Computed values

At the r2SCAN meta-GGA level, Rh2Sb (Pnma) shows an enthalpy of formation of -0.37 eV atom⁻¹.

According to r2SCAN meta-GGA, LiMg2Ga (Fm-3m) has an enthalpy of formation of -0.20 eV atom⁻¹.